Computed values

Zr in place of Al at the 180° domain wall on (10-10) in wurtzite AlN, the zigzag inversion boundary IDB*, charge +1, one defect per 93 Å² of wall, wall moving held flat; r2SCAN+rVV10 (remark: not checked against measurements); energy barrier for moving the defect-free domain wall over the same wall area: 3.109 eV
SiO₂ in P3₁21, alpha-quartz form, [10-10] tensile test, cell otherwise relaxed; r2SCAN; relative change in volume ΔV/V_0 under 1% tensile strain: 0.7 %; relative change in volume ΔV/V_0 under 2.5% tensile strain: 1.7 %; relative change in volume ΔV/V_0 under 5% tensile strain: 3.2 %; relative change in volume ΔV/V_0 under 7.5% tensile strain: 4.2 %; relative change in volume ΔV/V_0 under 8.8% tensile strain: 4.4 %; relative change in volume ΔV/V_0 under 10% tensile strain: 4.4 %
fluorosilicate glass (SiOF) with 7% F (modelled as Si36F8O68), reaction Si-F + HF → Si-F + HF of one molecule with one Si-F bond, at one 1.58 Å bond picked as typical, with the attacked Si bonded to F at 1.58, O at 1.60, O at 1.60 and O at 1.61 Å, and the leaving F to 1 Si; transition-state theory on r2SCAN+rVV10 (remark: not checked against measurements; the glass is a bond-switching model; no tunnelling or back reaction); log10 prefactor (s⁻¹, incl. ZPE term, 25 °C): 13.5; common logarithm of the rate constant in s⁻¹ at T = 400 °C, given a molecule neighboring the bond: 1.1; base-10 logarithm of the per-bond reaction rate in s⁻¹ under equilibrium with the gas phase (p = 1 bar, T = 400 °C): -2.8; log10 prefactor (s⁻¹, incl. ZPE term, 400 °C): 12.7; common logarithm of the rate constant in s⁻¹ at T = 900 °C, given a molecule neighboring the bond: 5.8; base-10 logarithm of the per-bond reaction rate in s⁻¹ under equilibrium with the gas phase (p = 1 bar, T = 900 °C): 0.8
bare amorphous InGaZnO4, surface Zn atom (bonded to 3 O, and to Cl of the adsorbate; 1.7 Å below the adsorbate-free surface's top heavy atom) beside reacted SiCl4 (split into Cl3Si (on O and Zn) and Cl (on Ga)), coverage 0.86 per nm²; r2SCAN+rVV10 (remark: one small patch, and a learned potential made the glass; other products may be lower); minimum bond distance r_min(Zn–O): 1.88 Å; Zn-O bond length (max): 1.98 Å; d(Zn–Cl_ads): 2.44 Å
Si(100)-(2×1), with one NH2 and one H on each dimer, and every NH2 on the same side of the row, band of the Si-H stretch of SiH bonded to three Si (4 modes per cell), 1.2 nm² cell; r2SCAN+rVV10 (remark: not checked against measurements; this method's intensities are noisy on Si and Ge, and weak ones by twofold or more); infrared intensity I_⊥ (per cell, field perpendicular to the surface plane): 81 km/mol
amorphous In-Ga oxide (In:Ga = 1:1), Ga atom (neighbours O at 1.81, 1.85 and 1.91 Å; H at 1.60 Å; nearest metal Ga at 2.89 Å; 1.6 Å from the defect) at an O vacancy holding one H (charge +1; as H on metal; the missing O was bonded to 1 In and 2 Ga; nearest metals Ga at 1.8 Å, In at 2.0 Å, Ga at 2.7 Å, Ga at 3.0 Å and In at 3.2 Å); HSE06 on r2SCAN geometries (remark: such values missed their lab check; a learned potential made the glass); ⁷¹Ga quadrupole coupling constant (C_Q): -17.1 MHz; η (EFG): 0.54
wurtzite-type ZnO with magnesium substituted on 25% of the cation sites, zero pressure, single Zn₃₆Mg₁₂O₄₈ SQS realization, uniform (no nucleation or domain walls) switching through the layered hexagonal structure; r2SCAN (remark: the same calculation in r2SCAN+rVV10 missed its lab check; real films switch at far lower fields); forward intrinsic coercive field (maximum-slope estimate from the switching path): 14.7 MV/cm; theoretical intrinsic coercivity from the steepest slope of the polarization-reversal path, backward: 14.7 MV/cm
H atom loss from gaseous SiH₂(CF₃) to form SiH(CF₃); CCSD(T)//ωB97X-D3(BJ) (remark: not checked against measurements); bond dissociation energy (BDE) at 0 K: 2.81 eV
the reaction Si2H6* + F* → SiH3SiH2* + HF* on Si-terminated C54-TiSi2(111); RPBE//rev-vdW-DF2; reaction barrier referenced to the separately adsorbed reactants: 1.70 eV
tetragonal ZrO₂, manganese interstitial defect (Mnᵢ); DD-RSH-CAM (remark: a lower state may be missing; less sure for a partly filled d or f shell; this method missed its lab check); charge-state transition level (+3/+2) referenced to the VBM: 3.23 eV; charge-state transition level (+3/+2) under the CBM: 3.44 eV; charge-state transition level (+2/+1) referenced to the VBM: 5.28 eV; charge-state transition level (+2/+1) under the CBM: 1.39 eV; charge-state transition level (+1/0) referenced to the VBM: 5.72 eV; charge-state transition level (+1/0) under the CBM: 0.95 eV
the reaction SiH2N(C(CH3)(NCH(CH3)2))(CH(CH3)2)* → iPr-amd* + SiH2* on Ni/Si-terminated NiSi(111), iPr-amd: N,N'-diisopropylacetamidinate; RPBE//rev-vdW-DF2; transition-state energy relative to the adsorbed reactant: 0.88 eV
wurtzite-type Al₀.₆₇Sc₀.₃₃N with boron substituted on 8.33% of the cation sites, unstressed, disorder represented by a single Al₂₈Sc₁₆B₄N₄₈ quasirandom cell; PBEsol; longitudinal wave velocity along the c axis at constant electric displacement: 7.78 km s⁻¹
the aqueous cleavage of the Zr-O bond of Zr(OH)3-OSi(OH)3 (a cluster model of a silicate of Zr) by H2O2 (keeping its O-O bond), 3 further explicit waters, etchant at 1 mol/L, a path on which the metal first binds the new group; PBE0-D3(BJ)/SMD//B3LYP-D4 (remark: this method missed its lab check; includes the metal's uptake of water; the metal may hold too few waters; forms with a further bridge, which can be much lower, were left out); Gibbs free energy at 25 °C of the 3rd intermediate (bond uncleaved, newly coordinated non-aqua ligand on the metal) minus that of the isolated reactants: -10.3 kJ mol⁻¹; G(TS4) − G(separated reactants) for Zr-O cleavage at 25 °C: -0.6 kJ mol⁻¹; G(product complex) − G(separated reactants) at 25 °C: -12.0 kJ mol⁻¹
rutile SnO2 in P42/mnm, Cl migration by the vacancy mechanism, path: the lowest for long-range travel, on O's site, paired with a vacancy of O, charge +3; PBEsol (remark: not checked against measurements); barrier height for migration: 1.66 eV
reaction HiPr-amd* → iPr-amd* + H* on Al/Ni-terminated NiAl(110), HiPr-amd: N,N'-diisopropylacetamidine, iPr-amd: N,N'-diisopropylacetamidinate; r2SCAN+rVV10//rev-vdW-DF2 (remark: not checked against measurements); surface reaction energy ΔE, each adsorbate in its own cell: -0.35 eV
amorphous In-Zn oxide (In:Zn = 1:3), In atom (bonded to 6 O; 3.74 Å from the defect) at interstitial H (charge +1; as a hydroxyl; nearest metals Zn at 2.5 Å, Zn at 2.5 Å, Zn at 2.5 Å, Zn at 2.6 Å and Zn at 2.7 Å); r2SCAN (remark: such values missed their lab check, which had only other elements; a learned potential made the glass); ¹¹⁵In quadrupolar coupling constant C_Q: -205 MHz; η (EFG): 0.80
amorphous indium gallium zinc oxide with an atomic ratio of In:Ga:Zn = 2:1:1, O atom (bonded to 3 In and 1 Zn; 3.82 Å from the defect) at an O vacancy (charge +2; the missing O was bonded to 2 In and 2 Zn; nearest metals Zn at 1.8 Å, Zn at 2.1 Å, In at 2.3 Å, In at 2.7 Å and Ga at 3.3 Å); r2SCAN (remark: not checked against measurements; a learned potential made the glass; includes a lasting rearrangement of the glass; without the cell's charged background, about 0.2 eV higher per unit of positive charge; with the core hole its sign may differ); initial-state O 1s core-level binding energy shift relative to the O average in the defect-free film: 0.70 eV; initial-state O 1s core-level shift (CLS) from the same atom's binding energy in the pristine structure: -0.33 eV
isolated system of one neutral silver atom and one neutral rhenium atom, lowest electronic state found, relative to the separated-atom limit; scalar-relativistic r2SCAN (remark: not checked against measurements); potential energy of interaction with the atoms 0.4 Å apart: 7889.4 eV; potential energy of interaction with the atoms 0.45 Å apart: 5449.5 eV; potential energy of interaction with the atoms 0.5 Å apart: 3861.6 eV; potential energy of interaction with the atoms 0.6 Å apart: 2092.3 eV; potential energy of interaction with the atoms 0.7 Å apart: 1198.0 eV; potential energy of interaction with the atoms 0.8 Å apart: 698.3 eV
the gas-phase reaction Si(NMe2)3(OEt) → Si(NMe2)2(OEt) + NMe2; PBE0-D3(BJ) (remark: not checked against measurements); enthalpy of bond dissociation at 298 K: 396.4 kJ mol⁻¹; entropy change of the reaction at 298 K and 1 bar: 211 J/(mol K)
missing O atom near the interface of amorphous Al₂O₃ with amorphous SiO₂, 6.1 Å into the amorphous SiO2 from interface 1, total charge 0, reaction: among the atoms of Si-Si + H2, a step that breaks H-H and forms Si-H and Si-H; r2SCAN+rVV10 + transition-state theory with a kT/h prefactor (remark: one path at one site in one model; a more direct path may be much lower; may include a change elsewhere in the stack; not checked against measurements); order of magnitude, log10(k/s⁻¹), of the forward rate with zero-point vibrational energy correction at 125 °C: -0.6; order of magnitude, log10(k/s⁻¹), of the forward rate with zero-point vibrational energy correction at 400 °C: 5.2; zero-point-corrected log10 of the reverse reaction rate in s⁻¹ at 125 °C: -35.5; zero-point-corrected log10 of the reverse reaction rate in s⁻¹ at 400 °C: -15.5
amorphous In-Ga-Zn oxide (In:Ga:Zn = 2:1:2), O atom (bonded to 2 Ga and 1 Zn; 3.07 Å from the defect) at an O vacancy holding two H (charge +2; as one H on metal and a hydroxyl; the missing O was bonded to 1 In, 1 Ga and 2 Zn; nearest metals Zn at 1.8 Å, Zn at 2.0 Å, Ga at 2.2 Å, In at 2.9 Å and Zn at 3.3 Å); LAK on r2SCAN geometries (remark: such values missed their lab check; a learned potential made the glass); ¹⁷O NMR quadrupolar coupling parameter C_Q: 5.05 MHz
In-Zn-O in the amorphous phase (In:Zn at. ratio 2:1), O atom (bonded to 4 In; to 3 In without the defect; 3.40 Å from the defect) at interstitial H (charge -1; as a hydroxyl; nearest metals Zn at 2.3 Å, Zn at 2.5 Å, In at 2.7 Å, In at 2.9 Å and In at 2.9 Å); r2SCAN (remark: such values missed their lab check; a learned potential made the glass; it may ionize in a larger cell; metals trap two of the electrons, and in HSE06 such forms are almost never as stable as charge +1; includes a lasting rearrangement of the glass); ¹⁷O NMR quadrupolar coupling parameter C_Q: 3.88 MHz; η (EFG): 0.39
monoclinic P21/c phase of HfO₂ with 1.56% of the O atoms removed for charge compensation and 6.25% of the cations replaced by Al, layer by layer, in adjacent cation planes normal to the b axis of the ferroelectric phase, Hf₃₀Al₂O₆₃ supercell, zero stress; r2SCAN+rVV10; mean q_B(Al): 2.59 e; mean q_B(Hf): 2.72 e; mean q_B(O): -1.38 e
gas-phase reaction e + MoH₂F → MoH₂ + F⁺ + 2e; CCSD(T)//ωB97X-D3(BJ) (remark: not checked against measurements); 0 K thermochemical threshold energy: 22.51 eV